DFT results

Crystal, System, Functional, Remark, Harmonic wavenumber [1/cm]
clean Si(111)-2×2 with adatoms, "band of the wag of SiH2 bonded to Cl and Si (one mode per cell) at the reacting site after the step SiH2Cl2(g) → SiH2Cl* + Cl* (at an adatom and the nearest rest atom (bare Si and bare Si)), cell covering 1.5 square nanometres", PBEsol, the product may have lower forms, 749